| Compound | System | Method | Remark | Result |
|---|---|---|---|---|
| dimerized Si(100) (2×1) precovered with one H per dimer atom and loaded with an additional 1.7 HCl per nm² | recoil ejection of SiH2 from the surface, SiH2 group with 2 Si–Si bonds to the solid and its Si at 1.82 Å below the outermost atom, launched as a whole along the outward normal, 1.18 nm² surface cell, T = 0 K | PBEsol on r2SCAN geometries | the same calculation in r2SCAN missed its lab check on differences between elements' cohesive energies | unrelaxed removal energy of neutral SiH2 (all atoms fixed) 5.08 eV |
| α-quartz SiO2(0001) with 9.7 F per nm² | recoil ejection of F from the surface, F knocked outward at 0° to the surface normal, no atom higher, 1 F-Si bond to the substrate, 1.44 nm² supercell at 0 K | r2SCAN | not checked against measurements | single-point removal energy of neutral F with no geometry optimization 7.01 eV |